CuMg26O27 (copper magnesium oxide) (I4/mmm, no. 139) by r2SCAN meta-GGA (remark: the magnetic order is undecided) -> net magnetic moment μ 0.02 Bohr magnetons per atom
beta-Ga2O3 by r2SCAN meta-GGA -> net magnetic moment μ 0.00 Bohr magnetons per atom
Ca15CoS16 (calcium cobalt sulfide) (I4/mmm, no. 139) by r2SCAN meta-GGA -> net magnetic moment μ 0.09 Bohr magnetons per atom
NaLuS2 (sodium lutetium sulfide) (R-3m, no. 166) by HSE06 hybrid DFT -> net magnetic moment μ 0.00 Bohr magnetons per atom
intermetallic SrRhSn2 (Cmcm, no. 63) by r2SCAN+rVV10 -> net magnetic moment μ 0.00 Bohr magnetons per atom
ThMg2Si2 (thorium magnesium silicide) (P4/mmm, no. 123) by r2SCAN meta-GGA -> net magnetic moment μ 0.00 Bohr magnetons per atom
ScAu2In (Fm-3m) by GGA-PBEsol -> net magnetic moment μ 0.00 Bohr magnetons per atom
Na7Lu8PdS16 (sodium lutetium palladium sulfide) (R3m, no. 160) by GGA-PBEsol -> net magnetic moment μ 0.00 Bohr magnetons per atom
Tl2WO4 (thallium tungsten oxide) (P-3m1, no. 164) by r2SCAN meta-GGA -> net magnetic moment μ 0.00 Bohr magnetons per atom
As1 S15 Zn16 (I-43m, no. 217) by r2SCAN meta-GGA -> net magnetic moment μ 0.00 Bohr magnetons per atom
BaGaSiH (P3m1) by r2SCAN+rVV10 -> net magnetic moment μ 0.00 Bohr magnetons per atom
ThMg2Sn2 (P4/mmm) by r2SCAN meta-GGA -> net magnetic moment μ 0.00 Bohr magnetons per atom
As26 Ga27 Si1 (F-43m, no. 216) by r2SCAN meta-GGA -> net magnetic moment μ 0.00 Bohr magnetons per atom
La3TlO (lanthanum thallium oxide) (Pm-3m, no. 221) by r2SCAN+rVV10 -> net magnetic moment μ 0.00 Bohr magnetons per atom
S15 Sb1 Zn16 (I-43m, no. 217) by r2SCAN meta-GGA -> net magnetic moment μ 0.03 Bohr magnetons per atom
Heusler LiNi2Ge by r2SCAN meta-GGA -> net magnetic moment μ 0.00 Bohr magnetons per atom
I1 Si1 Y1 (P-3m1, no. 164) by r2SCAN+rVV10 -> net magnetic moment μ 0.00 Bohr magnetons per atom
GaN (gallium nitride) by r2SCANh -> net magnetic moment μ 0.00 Bohr magnetons per atom
Ca15CuS16 (I4/mmm) by r2SCAN meta-GGA -> net magnetic moment μ 0.00 Bohr magnetons per atom
BaCa15S16 (barium calcium sulfide) (Im-3m, no. 229) by r2SCAN meta-GGA -> net magnetic moment μ 0.00 Bohr magnetons per atom
intermetallic Lu2Ir2Al (Immm, no. 71) by r2SCAN meta-GGA -> net magnetic moment μ 0.00 Bohr magnetons per atom
Sb1 Te1 Y2 (P4/mmm, no. 123) by r2SCAN+rVV10 -> net magnetic moment μ 0.00 Bohr magnetons per atom
LuGaCl (P-3m1) by r2SCAN+rVV10 -> net magnetic moment μ 0.00 Bohr magnetons per atom
intermetallic Y2Ir2Cd (Immm, no. 71) by r2SCAN meta-GGA -> net magnetic moment μ 0.00 Bohr magnetons per atom